First-principles data

With r²SCAN, we obtain for GaAs: GaAs with 2 N and 1 O added, and 1 As removed, in charge state +1, structure e61f5b an energy relative to the initial configuration of -0.56 eV.
Calculations on Si: silicon with 3 Cu added and 1 Si removed, in charge state +1, structure 04a200 with r²SCAN yield an energy relative to the initial configuration of -0.54 eV.
Calculations on SiC: 4H-SiC with 1 C and 1 N added, and 2 Si removed, structure bcf83d with PBEsol yield an energy relative to the initial configuration of -0.63 eV.
With PBEsol, we obtain for Ge: germanium with 2 N and 1 Si added, in charge state +2, structure 273360 an energy relative to the initial configuration of -0.92 eV.
With PBEsol, we obtain for the (001) face of TiN after addition of 1 nitrogen, 1 silicon and 1 titanium atoms (geometry 180543) an energy relative to the initial configuration of -3.26 eV.
With PBEsol, we obtain for GaN: GaN with 1 C, 1 Mg and 1 H added, and 2 Ga removed, in charge state +1, structure 8d2c77 an energy relative to the initial configuration of -2.20 eV.
Calculations on AlN: AlN with 1 C, 1 Si and 2 H added, and 1 Al and 1 N removed, structure 7d8719 with PBEsol yield an energy relative to the initial configuration of -0.51 eV.
Calculations on WS2: monolayer WS2 with 3 S removed, structure bf3dd2 with PBEsol yield an energy relative to the initial configuration of -0.47 eV.
Calculations on Al2O3: α-Al2O3 with 1 C, 1 N and 1 H added, and 1 Al removed, in charge state −1, structure df060c with r²SCAN yield an energy relative to the initial configuration of -8.85 eV.
With PBEsol, we obtain for HfO2: the (−111) surface of monoclinic HfO2 with 1 O and 4 H added, structure bf6a74 an energy relative to the initial configuration of -1.89 eV.
With PBEsol, we obtain for Ru: the Ru(0001) surface with 4 N added, structure ea2a1c an energy relative to the initial configuration of -2.42 eV.